[r2SCAN+rVV10] α-cristobalite SiO2(101) with 4.9 single silanols per nm², gain peak (mostly the O-H stretch of OH bonded to Ru) in the infrared difference spectrum (after less before, reacting groups only, field normal to the surface, 20 cm-1 line width) of the step O-Ru(C5H5)(CO)2* + H2O → O-Ru(OH)(CO)2* + CpH (earlier: RuCpEt(CO)2 binds at O-H and loses Et as C2H6), 1.6 nm² cell (remark: not checked against measurements; the product may have lower forms): IR intensity gained per cell (single-line equivalent at equal height) = 9.3 km/mol
[r2SCAN+rVV10] (0001)-oriented β-Si3N4 with 6.0 NH2 and 6.0 NH surface species per nm², gain peak (mostly the symmetric N-H stretch of weakly hydrogen-bonded NH2 bonded to Si) in the infrared difference spectrum (after less before, reacting groups only, field normal to the surface, 20 cm-1 line width) of the step N-H* + RuCp2 → N-Ru(C5H5)* + CpH, cell covering 1.5 square nanometres (remark: not checked against measurements; the product may have lower forms): IR intensity gained per cell (single-line equivalent at equal height) = 38 km/mol